Calculated properties

At the HSE06 level, VIn₂AlO₆ (space group R3) shows a net magnetic moment μ of 0.20 μB/atom.
According to MACE-MPA-0 (machine-learned potential), Ga₃Al₄P₆As (space group R3m) has a ΔH_f of -0.53 eV/atom.
According to PET-OMat-S (machine-learned potential), CoRh₆Ag (space group P4/mmm) (remark: not the ground state) has an atomic volume of 14.2 Å³ per atom.
At the r2SCAN level, Ba2Pd3SiZn4 (space group C222) shows an atomic volume of 20.8 Å³ per atom.
According to PBEsol, GeSn₈C (space group R3m) (at 1 GPa) has an atomic volume of 29.1 Å³ per atom.
At the PBEsol level, HCoOCl (space group P6₃mc) (spins up-down-up-down) shows an average nearest-neighbor distance ⟨d_NN⟩ of 1.618 Å.
According to r2SCAN, Pb₂CdSnTe₄ (space group P-1) has a calculated bandgap energy of 0.00 eV.
At the PBEsol level, FeCo₇ (space group P-6m2) shows a density of states within about 0.2 eV of the Fermi energy of 0.950 states/eV per atom, a spin polarization near the Fermi level of -57.32 %, a Voigt–Reuss–Hill shear modulus of 105.1 GPa, a Hill-averaged Young's modulus of 274.5 GPa, a C11 of 389.3 GPa and a C12 of 202.2 GPa.